* tetragonal Mn2 N2 Ni1 (space group I4/mmm): DFT-r2SCAN density of states at the Fermi level 0.23 per eV per atom
* cubic Fe4 Mn1 Ta1 (space group F-43m): DFT-r2SCAN density of states at the Fermi level 0.44 per eV per atom
* tetragonal Au2 Rh1 Ta1 (space group I-4m2): DFT-r2SCAN density of states at the Fermi level 0.53 per eV per atom
* trigonal Bi6 Ge1 Zr10 (space group P-31m): DFT-r2SCAN density of states at the Fermi level 0.58 per eV per atom
* tetragonal Mg4 Y3 (space group I4/mmm): DFT-r2SCAN density of states at the Fermi level 0.78 per eV per atom
* tetragonal Ir1 La1 Si3 (space group I4mm): DFT-r2SCAN density of states at the Fermi level 0.31 per eV per atom
* tetragonal Al1 Ca2 Ge3 Ni4 (space group P-4m2): DFT-r2SCAN density of states at the Fermi level 0.61 per eV per atom
* Ca6Si2ON (space group Fm-3m): DFT-r2SCAN density of states at the Fermi level 0.49 per eV per atom
* tetragonal Cu2 Zr1 (space group I4/mmm): DFT-r2SCAN density of states at the Fermi level 0.37 per eV per atom
* orthorhombic Ag1 Al2 Au2 Mg1 Y3 (space group Amm2): DFT-r2SCAN density of states at the Fermi level 0.55 per eV per atom
* tetragonal Pd14 Sb1 Sn1 (space group P4/mmm): DFT-r2SCAN density of states at the Fermi level 0.77 per eV per atom
* tetragonal Al4 La1 Rh1 Si2 (space group P4/mmm): DFT-r2SCAN density of states at the Fermi level 0.31 per eV per atom
* CrIr2 (space group Pnma): DFT-r2SCAN density of states at the Fermi level 0.42 per eV per atom
* LaAsTe (space group P4/nmm): r2SCAN+rVV10 density of states at the Fermi level 0.28 per eV per atom
* tetragonal Au1 Pd6 Sn1 (space group P4/mmm): DFT-r2SCAN density of states at the Fermi level 0.69 per eV per atom
* rhombohedral Ce3 K3 Mn1 S8 (space group R-3m): r2SCAN+rVV10 density of states at the Fermi level 0.98 per eV per atom
* ScPt2Ge (space group Cmcm): DFT-r2SCAN density of states at the Fermi level 0.28 per eV per atom
* Ba2Pd7ZnP3 (space group I-4m2): DFT-r2SCAN density of states at the Fermi level 0.48 per eV per atom
* trigonal Cl2 Gd2 P1 (space group P-3m1): r2SCAN+rVV10 density of states at the Fermi level 0.31 per eV per atom
* paramontroseite VO2 (space group Pnma): r2SCAN+U density of states at the Fermi level 0.073 per eV per atom
* orthorhombic Ni1 Rh1 Zn6 (space group Fmmm): DFT-r2SCAN density of states at the Fermi level 0.34 per eV per atom
* hexagonal Mo1 S2 Se2 V1 (space group P-6m2): r2SCAN+rVV10 density of states at the Fermi level 0.21 per eV per atom
* monoclinic Se2 Te2 Ti3 (space group C2/m): DFT-r2SCAN density of states at the Fermi level 0.45 per eV per atom
* tetragonal In1 Pt9 Y2 (space group P4/mmm): DFT-r2SCAN density of states at the Fermi level 0.73 per eV per atom